DFT (r2SCAN) predicts that Sr5Pt2Au2 (space group Cmce, no. 64) has an electrons per atom (filled shells, Pt 5d) of 9.5, a band centre from the Fermi level (filled shells, Pt 5d) of -2.73 eV, an electrons per atom (filled shells, Au 5d) of 9.9 and a band centre from the Fermi level (filled shells, Au 5d) of -4.71 eV.

r2SCAN+U gives V5W3O20 (space group P-1, no. 2) an electrons per atom (filled shells, V 3d) of 2.9, a band centre from the valence band top (filled shells, V 3d) of -4.04 eV, an electrons per atom (filled shells, W 5d) of 3.0, a band centre from the valence band top (filled shells, W 5d) of -5.75 eV, an electrons per atom (filled shells, O 2p) of 4.8 and a band centre from the valence band top (filled shells, O 2p) of -4.05 eV.

DFT (r2SCAN) predicts that Ca3Ir2Ga2 (space group Pbcm, no. 57) has an electrons per atom (filled shells, Ir 5d) of 8.4, a band centre from the Fermi level (filled shells, Ir 5d) of -2.20 eV, an electrons per atom (filled shells, Ga 4s) of 1.5, a band centre from the Fermi level (filled shells, Ga 4s) of -6.53 eV, an electrons per atom (filled shells, Ga 4p) of 2.7 and a band centre from the Fermi level (filled shells, Ga 4p) of -2.43 eV.

DFT (r2SCAN) gives LaRhAs (space group P63/mmc, no. 194) an electrons per atom (filled shells, La 5d) of 2.0, a band centre from the Fermi level (filled shells, La 5d) of -2.52 eV, an electrons per atom (filled shells, La 4f) of 0.2, a band centre from the Fermi level (filled shells, La 4f) of -1.58 eV, an electrons per atom (filled shells, Rh 4d) of 8.4 and a band centre from the Fermi level (filled shells, Rh 4d) of -2.21 eV.